Calculated properties

Calculations on ordered Si0.5Ge0.5 in #164 ((0001)-plane biaxial strain: +1.5%) with DFT (PBE) yield an energy relative to the unstrained structure of 5.717 meV per atom and an avg. in-plane stress (+ = tension) of 2.616 GPa.

Calculations on InAlO3 (indium aluminum oxide) in #160 ((11-20)-plane biaxial strain: -3%) with WC yield a theoretical minimum vertical band gap of 2.563 eV.

Calculations on LaFe2AsN in #63 ((100)-plane biaxial strain: +1%) with MACE-MPA-0 (machine-learned potential) yield an average volume per atom of 14.6 Å^3/atom.

Calculations on the Sc-Au compound ScAu2 in #139 with DFT-LDA yield a theoretical band gap E_g of 0.00 eV.

With PBE+U, we obtain for Fe2MoO6 in P42/mnm a net spin moment of 0.00 μB per atom.

Calculations on the Pd-Au-Sn compound PdAuSn8 in #21 (under biaxial strain of +2% in the (001) plane, other dimensions fixed) with DFT (PBE) (remark: doubtful) yield an energy relative to the unstrained structure of 7.397 meV per atom.

Calculations on HfTi3Si8 in Amm2 with r2SCAN+rVV10 yield a density of states within about 0.4 eV of the Fermi energy of 0.250 states/eV per atom.

With DFT-LDA, we obtain for a nanosheet of NbWS2Se2 (under an in-plane biaxial strain of +0.75%) a density of states within about 0.2 eV of the Fermi energy of 0.490 states/eV per atom.

Calculations on ordered Ga0.75In0.25P in #8 with DFT (PBE) yield a P-site bond length averaged over the 4 nearest neighbours of 2.436 angstrom.

With DFT (PBEsol), we obtain for Sc2O2S in #139 (remark: without LO-TO splitting) an ω_max(Γ) of 626 cm-1.

Calculations on the Ru-Co-Al compound RuCoAl2 in #123 with WC yield a density of states within about 0.2 eV of the Fermi energy of 0.565 states/eV per atom and a mean magnitude of the group velocity on the Fermi surface of 3.871 10⁵ m/s.

Calculations on CsMnI3 in P63/mmc (+2% biaxial strain in the (0001) plane) with hybrid DFT (HSE06) (remark: doubtful: the k-points may have missed a band edge, or a crossing of bands) yield a theoretical band gap E_g of 3.96 eV.

With MACE-MPA-0 (machine-learned potential), we obtain for 4H-GeC ((0001)-plane biaxial strain: -2%) an energy relative to the unstrained structure of 13.26 meV per atom and an avg. in-plane stress (+ = tension) of -8.642 GPa.

With DFT (PBEsol), we obtain for HfZr2Ti2N5 in R3m (+0.8% biaxial strain in the (0001) plane) an average volume per atom of 10.8 Å^3/atom.

With DFT (r2SCAN), we obtain for CdHgZn2Se4 (cadmium mercury zinc selenide) in #156 a theoretical band gap E_g of 0.68 eV.

Calculations on NbCrC in P3m1 with SevenNet-l3i5 (machine-learned potential) yield an incompressibility of 211 GPa.